{"compound": "Sr2PdIrO6", "space_group": "C2/m", "system": "(100) surface, ending in Sr over O", "method": "r2SCAN", "surface energy [J/m²]": 1.24}
{"compound": "triclinic copper tungstate", "system": "(100) surface, top layer half a layer of Cu, then 2 O, 2 O, W, W, 2 O, 2 O and 2 Cu", "method": "r2SCAN", "surface energy [J/m²]": 0.75}
{"compound": "orthorhombic silver indium sulfide", "system": "(110) surface, top layer AgS, then AgS and InS", "method": "r2SCAN", "surface energy [J/m²]": 0.53}
{"compound": "SrCaSn", "space_group": "Pnma, orthorhombic", "system": "(101) surface, top layer SrSn, then Sr", "method": "r2SCAN", "surface energy [J/m²]": 0.70}
{"compound": "Sc2Fe3Al", "space_group": "P63/mmc", "system": "(0001) surface, ending in half a plane of Al over Sc", "method": "r2SCAN", "surface energy [J/m²]": 1.99}
{"compound": "MgAlON", "space_group": "Pca21, orthorhombic", "system": "(010) surface, top layer MgO, then AlN", "method": "r2SCAN", "surface energy [J/m²]": 1.44}
{"compound": "dolomite calcium magnesium carbonate", "space_group": "R-3, rhombohedral", "system": "(0001) surface, top layer half a layer of Ca, then CO3", "method": "r2SCAN", "surface energy [J/m²]": 0.90}
{"compound": "YTa3N6", "space_group": "P21/m, monoclinic", "system": "(10-3) surface, top layer N, then N and N", "method": "r2SCAN", "surface energy [J/m²]": 1.13}
{"compound": "Sr2Mg(BO3)2", "space_group": "C2/m", "system": "(001) surface, ending in Sr over 2 O", "method": "r2SCAN", "surface energy [J/m²]": 0.60}
{"compound": "barium triselenide", "space_group": "P-421m, tetragonal", "system": "(101) surface, top layer Se, then Ba, Se and Se", "method": "r2SCAN+rVV10", "surface energy [J/m²]": 0.49}
{"compound": "Ga2GeO4", "space_group": "Ama2", "system": "(100) surface, ending in half a plane of GeO over O", "method": "r2SCAN", "surface energy [J/m²]": 0.67}
{"compound": "Ge5Se6", "space_group": "C2/m, monoclinic", "system": "(001) surface, top layer half a layer of Ge, then 3 Se", "method": "r2SCAN", "surface energy [J/m²]": 0.14}